Crystal & Space group & Functional & Result \\
\hline
As₃In₂Sn & Imm2, No. 44 & r2SCAN+rVV10 & first-neighbor distance r(Sn–As) 2.64 Å; first-neighbor distance r(In–As) 2.65 Å \\
CsKS₃U & C2/c, No. 15 & r2SCAN+rVV10 & total magnetic moment per atom 0.33 Bohr magnetons per atom \\